Computed values

the reaction Rh(C2H4)2(acac)(g) + 3 NH3(g) → Rh(s) + 2 C2H4(g) + 3 HCN(g) + 2 CO(g) + 13/2 H2(g), acac: acetylacetonate by CCSD(T) with measured sublimation enthalpies → enthalpy of reaction at 298 K 6.87 eV
wurtzite AlN with Ca on 16.7% of the cation sites and Zr on 16.7% of the cation sites, stress-free, one quasi-random Al32Ca8Zr8N48 cell, single domain by LDA (remark: the same calculation in r2SCAN+rVV10 missed its lab check) → 33 component of the piezoelectric strain tensor d 19.3 pm/V, 31 component of the piezoelectric strain tensor d -7.8 pm/V, 15 component of the piezoelectric strain tensor d -4.6 pm/V, effective thin-film piezoelectric constant d33,f, clamped in plane, along c 10.04 pm/V
splitting of surface-bound BO into adsorbed boron and oxygen atoms on Si-terminated NbSi2(10-12) by r2SCAN+rVV10//rev-vdW-DF2 (remark: not checked against measurements; the surface itself rearranges) → reaction energy at infinite separation of the adsorbed species -0.74 eV
gaseous TeO2, name: tellurium dioxide by ωB97X-D3(BJ) → harmonic wavenumber of normal mode 1 of 3 in order of increasing frequency 306 cm-1, harmonic wavenumber of normal mode 2 of 3 in order of increasing frequency 937 cm-1, harmonic wavenumber of normal mode 3 of 3 in order of increasing frequency 947 cm-1
gas-phase dissociation SiMe2(OMe)2 → SiMe2(OMe) + OCH3 by r2SCAN-D4//ωB97X-D3(BJ) (remark: not checked against measurements) → bond dissociation energy (BDE) at 0 K 4.84 eV
hexagonal gallium mononitride, defect pair of B on the Ga site and a Ga vacancy, charge -2, spin 1/2, about C1 symmetry, nucleus: B with 4 N at 1.60 to 1.66 Å, part of the defect, 1.6 Å from the atom with the most spin by r2SCAN on HSE06 geometries (remark: in a test radical the isotropic part was over 25% off the all-electron value) → ¹¹B Fermi contact term A_iso -25.8 MHz, b(¹¹B) (A∥ = a + 2b) 2.61 MHz
intermediate 1 for Si-N cleavage of Si(OH)3-NHSiF3 (Si3N4 cluster model) by H3PO4 in aqueous solution, 3 further explicit waters, etchant at 1 mol/L, associative path; at this point: adduct by ωB97M-V/SMD//B3LYP-D4 → Si–N(leaving group) Wiberg bond index 0.71, IAO charge on the central Si atom 1.86 e, IAO charge on the leaving N -1.21 e
w-aluminium nitride, defect pair of an Al vacancy and a H interstitial defect, charge +1, spin 3/2, about Cs symmetry, nucleus: Al with 4 N at 1.87 to 1.89 Å, 1.89 Å from the atom with the most spin by DD-PBE0 on HSE06 geometries (remark: a state with opposed spins is lower; the ground state is unsure) → ²⁷Al quadrupolar coupling constant 4.31 MHz, Voronoi spin population of the atom -0.001 electrons
gas-phase dissociation LaCl3(NHMe2) → LaCl3 + HNMe2 by r2SCAN-D4//ωB97X-D3(BJ) (remark: not checked against measurements) → bond dissociation energy (BDE) at 0 K 1.39 eV
CH4 adsorbate on RuAl(100), Al-terminated by optB88-vdW//rev-vdW-DF2 (remark: the same calculation in rev-vdW-DF2 missed its lab check) → binding energy to the surface (negative if bound) -0.15 eV
Nb–Pt pair (neutral atoms, isolated), lowest electronic state found, classical scattering by the repulsive part of the potential, by centre-of-mass energy by scalar-relativistic r2SCAN (remark: not checked against measurements) → σ_m at 100 eV 4.93 Å², σ_m at 300 eV 3.33 Å², σ_m at 1000 eV 1.98 Å², σ_m at 3000 eV 1.11 Å²
CH3NC adsorbed on Co(0001) by rev-vdW-DF2 → shortest C–Co bond length between adsorbate and surface 1.92 Å, longest C-N bond length in the adsorbate 1.44 Å, C–H bond length in the adsorbate 1.10 Å
bare TiN(100) slab, reaction GaMe3 → C3H8Ga* + H* (by C-H scission, with the H going to the surface's N; GaMe3 = trimethylgallium), 1.16 nm² cell, gas at 10 Pa by transition-state theory on optB88-vdW//r2SCAN+rVV10 (remark: r2SCAN+rVV10 missed its lab check on sticking probabilities; with estimated vibrations) → log10 of the rate constant from the adsorbed state in s⁻¹ at 250 °C 0.9
an In vacancy with added 2 H near the interface of amorphous Al2O3 on amorphous In3GaZn2O8, 2.3 Å into the amorphous In3GaZn2O8 from interface 1 by HSE06 (remark: one site in one model; the defect moves or rebonds away from this site; not checked against measurements) → E_b (positive = bound) vs. 2 isolated interstitial H atoms 5.3 Å into a-In3GaZn2O8, E_F at midgap of a-In3GaZn2O8 0.03 eV
hydrogenated a-Si containing 10 atomic percent hydrogen (represented by H12Si108), one H2O molecule, at one cell's lowest site, centred 2.31 Å from the nearest atom of the undisturbed glass, closest contact H to H 1.94 Å by r2SCAN+rVV10 (remark: not checked against measurements; a learned potential made the glass; for the intact gas, which may also react with the glass) → solution energy E_sol (gas-phase reference, negative = bound) -0.32 eV, zero-point energy correction to the solution energy 0.05 eV
gas-phase reaction BMe2(NHEt) → BMe2 + NHEt by PBE0-D3(BJ) (remark: not checked against measurements) → reaction enthalpy for bond cleavage at 298 K 527.4 kJ mol⁻¹, molar reaction entropy Δ_rS_m at 298 K and 1 bar 186 J/(mol K)
heavily silicon-doped β-Ga2O3 (C2/m) with dopants occupying 8.33% of the gallium sites (3.2×10²¹ atoms/cm³), periodic array of neutral dopants, site beside 4 O, at the undoped r2SCAN lattice, no spin-orbit coupling by r²SCAN (remark: not checked against measurements) → ΔE_VBM (doped minus undoped, host cores aligned) -0.090 eV, spectral weight retained by the valence band edge 87 %, percentage contribution of silicon to the valence band maximum (VBM) 0.2 %, conduction-band shift ΔE_c relative to the undoped crystal, aligned at the host cores -0.125 eV, remaining spectral weight at the bottom of the conduction band 98 %, Si share of the CB edge 2.4 %
a-Si2N2O with mixed termination (1.7 NH2 + 3.4 OH + 3.4 NH per nm²), reaction O-H* + HfCp(NMe2)3 → O-Hf(NMe2)3* + CpH (HfCp(NMe2)3 = (cyclopentadienyl)tris(dimethylamido)hafnium), 1.18 nm² cell by optB88-vdW//r2SCAN+rVV10 (remark: not checked against measurements; its edge-sharing tetrahedra may be unusually reactive; one patch of a glass that a learned potential made; the slab has a lower form) → reaction energy from the separated reactants to the separated products -0.95 eV
the aqueous cleavage of the B-O bond of B(OH)2-OSi(OH)3 (a cluster model of borosilicate glass) by H3PO4 with H3O⁺, 3 further explicit waters, etchant at 1 mol/L, its parts already together, associative path by PBE0-D3(BJ)/SMD//B3LYP-D4 (remark: this method missed its lab check; the change with temperature is unreliable) → log10 of the per-bond transition state theory rate in s⁻¹ at 80 °C with 1 M preformed etchant complex 3.7, log10 of the per-bond transition state theory rate in s⁻¹ at 160 °C with 1 M preformed etchant complex 3.4
bare TiSi2 (C54) (001), MoCl5 adsorbed on a full inhibitor layer of butanal (bound by butanal → C4H7O* + H*; 3.8 per nm²), less one molecule per cell,, 1.57 nm² cell by transition-state theory on r2SCAN+rVV10 (remark: not checked against measurements; a better pose may have been missed; the slab has a lower form; with estimated vibrations) → Arrhenius desorption activation energy of the intact molecule at 400 °C 2.01 eV, log₁₀ of the Arrhenius prefactor for desorption of the intact molecule, in s⁻¹, at 400 °C 19.4, log10 k_des (k_des in s⁻¹) for desorption of the intact molecule at 250 °C 0.0, log10 k_des (k_des in s⁻¹) for desorption of the intact molecule at 400 °C 4.3, log10 k_des (k_des in s⁻¹) for desorption of the intact molecule at 550 °C 7.0
rutile TiO2 codoped with 1 Al_Ti and 1 P_Ti per 16 f.u., lowest arrangement found, stress-free, space group P1, the ideal rutile cell's axes a ≤ b by r2SCAN+rVV10 (remark: not checked against measurements; the rutile cell can't hold a distortion that may lower it; undoped rutile TiO2 comes out much too soft; includes local shifts around the defects) → avg. Ti polar shift ∥ a 0.025 Å, mean Ti polar displacement ⟨u_b⟩ 0.011 Å, mean polar off-centring of titanium along the c axis 0.024 Å
amorphous multicomponent oxide with In, Ga and Zn cations in a mole ratio of 1:3:6, O atom (bonded to 1 Ga and 3 Zn at 1.89 to 2.20 Å), defect-free, quenched sample 1 by LAK on r2SCAN geometries (remark: such values missed their lab check; a learned potential made the glass) → oxygen-17 quadrupolar coupling C_Q 2.71 MHz
InGaZnO4 (amorphous, low density, 5.53 g/cm³), O atom (neighbours Ga at 1.85 Å (which has 3 O), Zn at 1.94 Å (4 O), In at 2.12 Å (6 O); 2.89 Å from the defect) at an O vacancy (charge 0; the missing O was bonded to 1 In, 1 Ga and 1 Zn; nearest metals Ga at 1.6 Å, In at 1.8 Å, Zn at 1.9 Å, Zn at 3.1 Å and Zn at 3.1 Å), 1 eV broadening, energy scale calibrated to ZnO's measured peak by LAK with a full core hole on r2SCAN geometries (remark: such values missed their lab check; a learned potential made the glass; includes a lasting rearrangement of the glass) → X-ray absorption onset E_onset at the O K edge (0.25 Mb criterion) 531.56 eV, O K-edge XAS centroid (528–548 eV) 538.60 eV, O K-edge XAS peak position (1st of 4 peaks) 533.2 eV, E_peak (O K-edge XAS, 2nd of 4 peaks) 535.8 eV, O K-edge absorption peak energy (3rd of 4 peaks) 540.2 eV, energy of the 4th of 4 peaks in the oxygen K-edge X-ray absorption spectrum 544.4 eV
gaseous Hf(OMe)4(NCMe), name: (acetonitrile)tetramethoxohafnium by binary-encounter-Bethe (BEB) theory on Hartree-Fock orbitals with an ωB97M-V threshold (remark: not checked against measurements; Hartree-Fock's electronic state may differ from DFT's) → peak electron-impact total ionization cross section (TICS) 27.8 Å², electron energy at the ionization cross section maximum 84 eV
the reaction CHCHC* → C2H2* + C* on Ni/Si-terminated NiSi(111) by rev-vdW-DF2 (remark: the surface itself rearranges; a much lower path may exist) → breaking C–C bond length in the transition state 2.10 Å, ν_imag of the transition state (magnitude, slab frozen) 357 cm-1, net adsorbate charge at the transition state from Bader analysis -2.94 e, ZPE(TS) − ZPE(reactant state) -0.09 eV
amorphous In-Ga-Zn oxide (In:Ga:Zn = 4:2:3), O atom (bonded to 2 In, 1 Ga and 1 Zn at 1.87 to 2.30 Å), defect-free, quenched sample 6 by r²SCAN (remark: such values missed their lab check; a learned potential made the glass) → oxygen-17 quadrupolar coupling C_Q -2.00 MHz, quadrupole asymmetry parameter η 0.62
amorphous In-Zn mixed oxide with a molar In-to-Zn ratio of 2:1, O atom (bonded to 2 In and 2 Zn at 2.00 to 2.16 Å), defect-free, quenched sample 2 by r²SCAN (remark: such values missed their lab check; a learned potential made the glass) → oxygen-17 quadrupolar coupling C_Q -1.96 MHz, quadrupole asymmetry parameter η 0.46
elemental tantalum (Ta) (Im-3m), silicon atoms randomly occupying tantalum lattice sites, 6.0 per 100 lattice sites, atoms at rest, averaged over directions by PBEsol + Kubo-Greenwood (remark: not checked against measurements) → residual resistivity ρ_0 31.4 uOhm cm, residual resistivity per unit defect concentration 5.2 μΩ cm per % of sites
ferroelectric lithium metaniobate, P on the Nb site by r2SCAN with HSE06 band edges → ZPL energy for electron capture by the +2 charge state 3.02 eV, Franck–Condon shift for electron capture at charge +2 2.30 eV, average phonon energy for electron capture in charge state +2 26 meV, lower limit on the Huang–Rhys factor for electron capture by a center of charge +2 90.1, configuration-coordinate crossing-point barrier for electron capture by the +2 charge state 0.06 eV
4H-carborundum, Pt on the Si site, 4H polytype, hexagonal (h) Si site, charge -1, 3 unpaired electrons, no free-carrier scattering, 1e20 defects/cm³ by r2SCAN + T-matrix and Boltzmann transport (remark: this method missed its lab check on dopants that give free carriers; the defect's scattering is probably a little low; leaves out scattering by the defect's spin or reorientation) → mean defect scattering rate of 2 THz phonons 8.8 ns⁻¹, mean defect scattering rate of 3 THz phonons 1100 ns⁻¹, mean defect scattering rate of 4 THz phonons 90 ns⁻¹, mean defect scattering rate of 6 THz phonons 42 ns⁻¹, mean defect scattering rate of 8 THz phonons 73 ns⁻¹, mean defect scattering rate of 12 THz phonons 100 ns⁻¹
α-tungsten diphosphide, r2SCAN structure, axes b < c < a by LAK + Boltzmann transport with a constant mean free path (remark: not checked against measurements) → transverse ordinary magnetoresistance Δρ/ρ_0 (three-axis mean, B × mean free path = 100 T·nm) 1.1 %, transverse ordinary magnetoresistance Δρ/ρ_0 (three-axis mean, B × mean free path = 1000 T·nm) 49 %, relative resistivity change from orbital motion in a longitudinal magnetic field, averaged over three axes at Bℓ = 100 T nm 0.46 %, relative resistivity change from orbital motion in a longitudinal magnetic field, averaged over three axes at Bℓ = 1000 T nm 14 %
an adatom of Hf on free-standing monolayer InSe by rev-vdW-DF2 (remark: the same atoms are lower as another defect; such values missed their lab check) → (0/+1) level relative to the valence band maximum 0.35 eV, (0/+1) level's depth below the conduction band minimum 1.11 eV, vacuum-referenced (+1/0) charge transition level -5.80 eV